r2SCAN+rVV10 shifted to the HSE06 gap predicts that β-AgI (space group P63mc) has a calculated energy difference ΔE (absorption onset minus band gap) of 0.04 eV, a direct optical absorption onset E_onset at 10 μm⁻¹ of 4.07 eV, an absorption coefficient at 589 nm from direct transitions of 0.00 per μm and an ideal PCE at 0.5 μm absorber thickness (direct transitions only) of 11.0 %.
r2SCAN shifted to the HSE06 gap gives Mg4Sb2O (space group I4/mmm, tetragonal) a calculated energy difference ΔE (absorption onset minus band gap) of 1.34 eV, a direct optical absorption onset E_onset at 10 μm⁻¹ of 2.49 eV, an absorption coefficient at 589 nm from direct transitions of 2.6 per μm and an ideal PCE at 0.5 μm absorber thickness (direct transitions only) of 5.5 %.